{"compound": "Cl2 adsorbed on Mo(110), with half a layer of O in threefold hollows (2×1)", "system": "coverage 0.89 per nm², reacted: split into 2 × Cl (on Mo), 1 Cl-Cl bond opened", "method": "vdW-DF2", "closest bonding distance of adsorbate Cl to surface Mo [Å]": 2.56}
{"compound": "SiCl₄/β-Mo₂N(001) (clean surface)", "system": "coverage 0.69 per nm², intact", "method": "rev-vdW-DF2", "remark": "partly dissociated, with a bond stretched by over 18%; the surface is metastable, as it has a lower form; at best metastable, as a reacted form is lower in r2SCAN+rVV10", "closest bonding distance of adsorbate Cl to surface Mo [Å]": 2.52}